Simulation summary

compound, case, method, remark, result
"Ta(NMe2)5 adsorbed on fluorinated monoclinic HfO2(-111), with 18.3 F per nm²", "coverage 0.76 × 10¹⁴ cm⁻², molecular state", RPBE-D3//r2SCAN+rVV10, "not checked against measurements; the surface is metastable, as it has a lower form; a bond of the surface opens", E_ads (negative for stable adsorption) -2.23 eV
amorphous SiC:H with a hydrogen content of 42 at.% (simulation cell Si40C44H60), "reaction Si-C + H2O → Si-OH + H-C of one molecule with one Si-C bond, for one 1.92 Å bond picked to give a low-energy transition state, where C bonded to 4 Si (at 82°, 110° and 130° to the bond) is displaced from Si bonded to 1 H and 3 C", r2SCAN+rVV10, the glass is a bond-switching model, ZPE(pre-reaction complex) − ZPE(free molecule) − ZPE(empty glass) 0.06 eV; ZPE(products) − ZPE(free reactant molecule) − ZPE(empty glass) 0.10 eV